DFT results

According to DFT (PBEsol), a neutral sulfur vacancy (Vac_{S}) (site 1 of 3) in a sheet of ordered VSnS1.5Se2.5 (36-atom cell, from the pure elements) has a defect formation enthalpy ΔHf of 1.88 eV.
At the DFT (PBEsol) level, CdS [P1] shows an a-axis lattice constant of 4.120 Å, a b lattice parameter of 4.120 Å and a c lattice constant of 20.30 Å.
At the r2SCAN-L level, cadmium substituting for scandium (CdSc) in CsCl-type AuSc (1 in 16) shows a density of electronic states g(E) within roughly 0.4 eV on either side of the Fermi level of 0.743 states/eV per atom.
According to HISS, the (001) surface of Nb6Mo5Mn [Immm] (13.4 Å film) has a density of electronic states g(E) within roughly 0.2 eV on either side of the Fermi level of 0.677 states/eV per atom.